First-principles data

DFT (r2SCAN) run on MnRhPt3 (Cmcm, orthorhombic) finished: net spin moment = 0.0 μB/atom
DFT (r2SCAN) run on K2AgF4 (P21/c) finished: net spin moment = 0.1 μB/atom
r²SCAN+U run on TlCr2OsO8 (Cmmm, orthorhombic) finished: net spin moment = 0.0 μB/atom
DFT (r2SCAN) run on K3Ca2RuO6 (C2/m, monoclinic) finished: net spin moment = 0.0 μB/atom